DFT results

| crystal | system | theory | remark | ²⁹Si Fermi contact term [MHz] | ²⁹Si dipolar hyperfine coupling T (A∥ = a_iso + 2T) [MHz] |
|---|---|---|---|---|---|
| Si | tin-carbon pair (Sn_Si–C_i), charge +1, spin 1/2, about Cs symmetry, nucleus: Si with 4 Si at 2.33 to 2.36 Å, 3.2 Å from the atom with the most spin, mean of 2 alike | PBEsol on HSE06 geometries | sensitive to the k-mesh; rough, as it's sensitive to the k-mesh; the isotropic part lacks core polarization | -11.4 | -3.21 |